| crystal | symmetry | theory | remark | fall of the electrons' velocity between the field of its maximum and twice that field [%] | maximum drift velocity of electrons [10⁷ cm/s] | field at which electrons reach 90% of their maximum velocity [kV/cm] | electron mobility along the field by Monte Carlo [cm²/(V s)] | field at the electrons' peak velocity [kV/cm] | mean energy of electrons at 100 kV/cm [eV] |
|---|---|---|---|---|---|---|---|---|---|
| Al2S3 | R-3c, #167 | ensemble Monte Carlo (on r2SCAN's valleys corrected by HSE06) | with couplings borrowed from higher states | 23 | 1.36 | 170 | 170 | 250 | 0.058 |
| ordered Mg0.5Zn0.5S | R3m, #160 | ensemble Monte Carlo (on r2SCAN's valleys corrected by HSE06) | - | 29 | 1.92 | 84 | 360 | 110 | 0.249 |